Calculated properties

According to r2SCAN, the Se(Si)–Pt(Si) center in elemental silicon (charge-state-specific ground-state geometry) (remark: the spin is unsure) has a P_min (q = 0), lowest principal value of the elastic dipole tensor P_ij (P > 0 for expansion) of -9.0 eV, an intermediate eigenvalue of the elastic dipole tensor in charge state 0 (positive for lattice expansion) of 5.8 eV and a largest principal value of the elastic dipole tensor in charge state 0 (positive for lattice expansion) of 7.5 eV.
According to DD-r2SCAN, Si on Al's site next to a vacancy of O in rhombohedral LaAlO3 (R-3c) (in its lowest form at each charge) (remark: rough, as the host's stress is far from linear; not checked against measurements) has a min eig(P_ij), elastic dipole tensor, q = +1, E_F − E_VBM = 0 (positive for expansion) of -9.1 eV, a P_2 (principal elastic dipole components ordered P_1 ≤ P_2 ≤ P_3, positive = expansive), q = +1, E_F = E_VBM of -5.3 eV and a largest principal value of the elastic dipole tensor in charge state +1 with the Fermi level at the VBM (positive for lattice expansion) of -5.0 eV.
At the r2SCAN level, the Ta(Zr)–Cl(O) center in monoclinic zirconium(IV) oxide (P2₁/c, no. 14) (charge-state-specific ground-state geometry) (remark: the supercell may bias an open shell's anisotropy; not checked against measurements) shows a P_min (q = 0), lowest principal value of the elastic dipole tensor P_ij (P > 0 for expansion) of -2.4 eV, an intermediate eigenvalue of the elastic dipole tensor in charge state 0 (positive for lattice expansion) of 2.2 eV and a largest principal value of the elastic dipole tensor in charge state 0 (positive for lattice expansion) of 17.0 eV.
At the DD-r2SCAN level, the Ca(Ga)–B(Ga) center in gallium mononitride (charge-state-specific ground-state geometry) (remark: not checked against measurements) shows a min eig(P_ij), elastic dipole tensor, q = -1, E_F − E_VBM = 0 (positive for expansion) of -2.5 eV, a P_2 (principal elastic dipole components ordered P_1 ≤ P_2 ≤ P_3, positive = expansive), q = -1, E_F = E_VBM of -1.6 eV and a largest principal value of the elastic dipole tensor in charge state -1 with the Fermi level at the VBM (positive for lattice expansion) of 13.7 eV.
At the HSE06 level, the Ta(Hf)–Sr(Hf) center in baddeleyite-type hafnium(IV) oxide (charge-state-specific ground-state geometry) (remark: not checked against measurements) shows a min eig(P_ij), elastic dipole tensor, q = -1, E_F − E_VBM = 0 (positive for expansion) of 7.9 eV, a P_2 (principal elastic dipole components ordered P_1 ≤ P_2 ≤ P_3, positive = expansive), q = -1, E_F = E_VBM of 12.7 eV and a largest principal value of the elastic dipole tensor in charge state -1 with the Fermi level at the VBM (positive for lattice expansion) of 19.0 eV.
According to DD-r2SCAN, the V(C)–Si(C) center in 4H-carborundum (P6₃mc, no. 186) (charge-state-specific ground-state geometry) (remark: not checked against measurements) has a P_min (q = 0), lowest principal value of the elastic dipole tensor P_ij (P > 0 for expansion) of 8.5 eV, an intermediate eigenvalue of the elastic dipole tensor in charge state 0 (positive for lattice expansion) of 9.8 eV and a largest principal value of the elastic dipole tensor in charge state 0 (positive for lattice expansion) of 38.0 eV.
At the HSE06 level, the Ta(Hf)–Al(Hf) center in hafnium zirconate (Pc, no. 7) (ordered alloy, lowest-energy configuration for each charge state) (remark: the supercell may bias an open shell's anisotropy; not checked against measurements) shows a min eig(P_ij), elastic dipole tensor, q = -1, E_F − E_VBM = 0 (positive for expansion) of -9.3 eV, a P_2 (principal elastic dipole components ordered P_1 ≤ P_2 ≤ P_3, positive = expansive), q = -1, E_F = E_VBM of -7.2 eV and a largest principal value of the elastic dipole tensor in charge state -1 with the Fermi level at the VBM (positive for lattice expansion) of 1.6 eV.
At the r2SCAN level, Rhᵢ in α-aluminum(III) oxide (R-3c, no. 167) (charge-state-specific ground-state geometry) (remark: the supercell may bias an open shell's anisotropy; not checked against measurements) shows a min eig(P_ij), elastic dipole tensor, q = +1, E_F − E_VBM = 0 (positive for expansion) of 22.7 eV, a P_2 (principal elastic dipole components ordered P_1 ≤ P_2 ≤ P_3, positive = expansive), q = +1, E_F = E_VBM of 22.7 eV and a largest principal value of the elastic dipole tensor in charge state +1 with the Fermi level at the VBM (positive for lattice expansion) of 36.3 eV.
At the HSE06 level, Hf on Al's site next to a vacancy of N in wurtzite AlN (P63mc) (in its lowest form at each charge) (remark: not checked against measurements) shows a P_min (q = 0), lowest principal value of the elastic dipole tensor P_ij (P > 0 for expansion) of 4.2 eV, an intermediate eigenvalue of the elastic dipole tensor in charge state 0 (positive for lattice expansion) of 7.5 eV and a largest principal value of the elastic dipole tensor in charge state 0 (positive for lattice expansion) of 11.9 eV.
According to DD-r2SCAN, Os(Ge) in rutile germanium(IV) oxide (charge-state-specific ground-state geometry) (remark: not checked against measurements) has a min eig(P_ij), elastic dipole tensor, q = +2, E_F − E_VBM = 0 (positive for expansion) of 5.8 eV, a P_2 (principal elastic dipole components ordered P_1 ≤ P_2 ≤ P_3, positive = expansive), q = +2, E_F = E_VBM of 6.8 eV and a largest principal value of the elastic dipole tensor in charge state +2 with the Fermi level at the VBM (positive for lattice expansion) of 17.1 eV.
At the r2SCAN level, the N(As)–Mg(Ga) center in gallium monoarsenide (charge-state-specific ground-state geometry) shows a min eig(P_ij), elastic dipole tensor, q = -1, E_F − E_VBM = 0 (positive for expansion) of -11.6 eV, a P_2 (principal elastic dipole components ordered P_1 ≤ P_2 ≤ P_3, positive = expansive), q = -1, E_F = E_VBM of -11.6 eV and a largest principal value of the elastic dipole tensor in charge state -1 with the Fermi level at the VBM (positive for lattice expansion) of -8.9 eV.